First-principles data

SrSnP (space group P4/nmm, #129); r2SCAN+rVV10; elastic stiffness constant C11 74.8 GPa; elastic stiffness constant C12 52.8 GPa; elastic stiffness constant C13 11.9 GPa; elastic stiffness constant C33 124 GPa; elastic stiffness constant C44 20.1 GPa; elastic stiffness constant C66 47.6 GPa
HfAuGa (space group P-6m2, #187); DFT-r2SCAN; elastic stiffness constant C11 258 GPa; elastic stiffness constant C12 136 GPa; elastic stiffness constant C13 87.8 GPa; elastic stiffness constant C33 197 GPa; elastic stiffness constant C44 81.4 GPa
Zr2Ti3Ni2 (space group C2/m, #12); DFT-r2SCAN; elastic stiffness constant C44 50.5 GPa; elastic stiffness constant C55 32.3 GPa; elastic stiffness constant C66 70.4 GPa; elastic stiffness constant C15 3.8 GPa; elastic stiffness constant C25 -0.8 GPa; elastic stiffness constant C35 23.8 GPa
GST-124 (GeSb2Te4) (space group Pbam, #55); r2SCAN+rVV10; elastic stiffness constant C44 12.5 GPa; elastic stiffness constant C55 1.1 GPa; elastic stiffness constant C66 14.8 GPa